| Formula | Space group | Case | Functional | Surface energy per unit area [J/m2] |
|---|---|---|---|---|
| Ga2InAs2Sb(11-20) surface | No. 156 | 4.2 Å slab | PBEsol | 0.47 |